DFT results

Task: estimate the PBEsol on r2SCAN geometries result for antimony in place of an tantalum atom in amorphous Ta<sub>50</sub>C<sub>25</sub>N<sub>25</sub> (unweighted average over sites) (remark: not checked against measurements; a learned potential made the glass; only 1 site gave a value; sites were chosen for an easy hop of the host's atom).
Answer: barrier to hop into a neighbouring Ta vacancy 0.51 eV